Calculated properties

[band alignment in G0W0 (on r²SCAN's bands)] (010) Ba1 Ca1 Pb1 surface (Pnma): G0W0 ionization potential = 3.67 eV, E_vac − E_CBM (G_0W_0) = 2.98 eV
[hybrid DFT (HSE06)] Ca1 Cu2 S2 (P-3m1): minimum anti-site pair energy = 2.05 eV
[r²SCAN+rVV10] PbSn3Te4 (Pm-3m): mass density = 6.88 g cm⁻³, E_hull (compound itself excluded from the hull) = 5 meV atom⁻¹, cohesive energy = 3.27 eV atom⁻¹
[r²SCAN+rVV10] As1 S1 Y2 (R-3m): atomic volume = 22.7 A^3/atom
[hybrid DFT (HSE06)] In1 O9 P3 (P-1): formation enthalpy = -2.19 eV atom⁻¹
[r²SCAN+rVV10] Zr6CuO (P-1): atomic volume = 19.0 A^3/atom
[DFT-PBEsol] (0001) beta-DyAl3 surface: surface energy σ = 1.45 J/m2
[r²SCAN, against HSE06's band edges] Ag1 Ga1 S5 Zn3 (P1), Sb(S) defect: donor ionization energy = 2.11 eV, acceptor ionisation energy (E_A − E_V) = 1.23 eV, deepest defect transition level, from the nearer of the VBM and CBM = 1.23 eV